DFT results

According to GGA-PBEsol, WGa (I4$_1$/amd, tetragonal) has an atomic volume of 15.1 Å³/atom.
At the DFT-LDA level, CuAg$_2$Se (C2/m, monoclinic) (remark: doubtful: it includes the strain energy of another functional's geometry) shows a ΔE$_f$ of 0.05 eV/atom.
At the DD-RSH-CAM level, CNH6F (R3m) shows a computed E$_{gap}$ of 11.77 eV.
At the r²SCAN level, Rh5Mn (P-3m1) shows an average DOS within approximately ±0.2 eV of the Fermi level of 1.122 states/eV per atom, a spin polarisation in the vicinity of the Fermi level of 6.84 % and a largest single-site spin moment (m$_{max}$) of 3.381 Bohr magnetons.